Calculated properties

Calculations on BaPa2O6 [Immm, No. 71] with DD-r2SCANH with spin-orbit coupling yield an excess of the least direct gap over the band gap by DD-r2SCANH of 0.07 eV.
With DD-r2SCANH with spin-orbit coupling, we obtain for Na2Cd4S5 [P3m1, No. 156] an excess of the least direct gap over the band gap by DD-r2SCANH of 0.00 eV.